Computed values

HSE06 on r2SCAN+rVV10 geometries run on m-HfO2 (001) slab in vacuum (P21/c, 6 cation layers), pristine surfaces, ε_biaxial = +1.5% (remark: not checked against measurements; the k-mesh can miss a band edge) finished: E_vac − E_CBM(bulk) averaged over both faces = 2.75 eV
r2SCAN+rVV10 run on m-ZrO2 (001) slab in vacuum (P21/c, 8 cation layers), clean surface (remark: not checked against measurements; the k-mesh can miss a band edge) finished: E_vac − E_CBM(bulk) averaged over both faces = 3.46 eV
r2SCAN+rVV10 run on a free-standing (011) film of 4 cation layers cut from monoclinic (P21/c) Hf0.5Zr0.5O2, Hf and Zr in alternate planes, bare (remark: not checked against measurements; the k-mesh can miss a band edge) finished: E_vac − E_CBM(bulk) averaged over both faces = 2.08 eV
r2SCAN+rVV10 run on free-standing (101)-oriented anatase TiO2 film (I41/amd, 4 cation layers thick), pristine surfaces, ε_biaxial = +2% (remark: not checked against measurements; the k-mesh can miss a band edge) finished: E_vac − E_CBM(bulk) averaged over both faces = 5.25 eV